| Compound | System | Functional | Remark | Result |
|---|---|---|---|---|
| Pt thermal ALD on Pt(111) with PtF6 as the precursor and (CH3)3CNH2 as the co-reactant | doses: 10 Pa for 2 s then 100 Pa for 10 s, with 5 s purges | a mean-field microkinetic model on optB88-vdW//rev-vdW-DF2 (worse than guessing on published processes) | this model missed its lab check; no growth of Pt, with solid PtF4 favoured; that may be false, as this functional puts deposition too far uphill | net Pt growth per cycle (100 °C) 0.00 atoms/nm² |
| V at the Σ3 (111)[1-10] symmetric tilt grain boundary of bcc Mo | area per solute atom of 0.69 nm² | DFT (PBEsol) | the same calculation in r2SCAN missed its lab check | segregation energy from a substitutional site in bulk Mo (negative if bound) (most stable site) 0.00 eV |
| a bilayer of SnSSe (S-Sn-Se from the bottom) on GaSe in AbbA BcA stacking | sites lettered from the bottom, anions in capitals, strained to a common lattice | HSE06 on r²SCAN+rVV10 geometries | not checked against measurements | computed band gap 1.11 eV |
| Sc-substituted polar orthorhombic HfO2 with Sc on 6.25% of cation sites and 1.56% of the O sites vacant to compensate it | (111) film, εxx = εyy = -3%, single SQS cell (Hf30Sc2O63), lowest unconstrained switching pathway found, 32 f.u. switched | DFT (PBEsol) | not checked against measurements; the path passes a structure below both polar states | switching barrier 20.5 meV per formula unit |